Calculated properties

r2SCAN+rVV10 gives SnTi4O10 (space group P-1, no. 2) (gap: HSE06, wavelength: 589, thickness: 500) a calculated Kane energy at the minimum direct band gap of 0.00 eV.